B diffusion along the Σ9 (221)[1-10] STGB in fcc Ir by RPBE (remark: the same calculation in r2SCAN missed its lab check) -> segregation energy from its most stable site in bulk Ir (negative if bound) -1.55 eV